r2SCAN gives NiIrAs6 (No. 12) an electrons per atom (filled shells, As 4p) of 3.3 and a band centre from the Fermi level (filled shells, As 4p) of -4.36 eV.

r2SCAN+rVV10 predicts that NpH2Cl8 (No. 12) has a hole mass (along b) of 1.4 m_e, a hole mass (at 6° from [101]) of 5.9 m_e and a hole mass (at 22° from the normal to the ab plane) of 16 m_e.